DFT results

bixbyite In2O3 (Ia-3), Os on In's site, charge +3, spin 1, on the In site with 6 O at a mean 2.19 Å, about C2 symmetry, nucleus: In with 6 O at 2.10 to 2.38 Å, 3.92 Å from the atom with the most spin, mean of 2 alike
functional: PBEsol on HSE06 geometries
remark: the isotropic part lacks core polarization
isotropic part of the ¹¹⁵In hyperfine interaction: 6.10 MHz
anisotropic ¹¹⁵In hyperfine interaction constant b (A∥ = a + 2b): 0.51 MHz

InGaZnO4 (P2/m, no. 10), (V_In–W_In) defect complex, Ga and Zn ordered in rows, charge +1, spin 1/2, on the In site with 6 O at a mean 2.19 Å and the In site with 6 O at a mean 2.19 Å, about C1 symmetry, nucleus: In with 6 O at 2.07 to 2.47 Å, 4.05 Å from the atom with the most spin
functional: r²SCAN on HSE06 geometries
remark: the isotropic part lacks core polarization
isotropic part of the ¹¹⁵In hyperfine interaction: -9.77 MHz
anisotropic ¹¹⁵In hyperfine interaction constant b (A∥ = a + 2b): 0.17 MHz

zinc blende InP (F-43m, no. 216), (H_i–Si_In) defect complex, charge +1, spin 1/2, about C3v symmetry, nucleus: In with 4 P at 2.54 to 2.59 Å, 6.86 Å from the atom with the most spin, mean of 3 alike
functional: HSE06 hybrid DFT
remark: this charge is never the stable one; the isotropic part lacks core polarization
isotropic part of the ¹¹⁵In hyperfine interaction: 115 MHz
anisotropic ¹¹⁵In hyperfine interaction constant b (A∥ = a + 2b): 7.65 MHz